La4Al3Cd [C2/m]
functional: r²SCAN
incompressibility: 53 GPa

Ba4Hf3TiO11 [P4mm]
functional: MACE-MPA-0 (machine-learned potential)
incompressibility: 134 GPa

Fe₂PdPt₆ [C2/m]
functional: SevenNet-0 (machine-learned potential)
incompressibility: 208 GPa

Hf6CdBi2 [P-62m]
functional: SevenNet-l3i5 (machine-learned potential)
remark: doubtful: it relaxed to a cell whose proportions differ from the given one's by over 8%
incompressibility: 112 GPa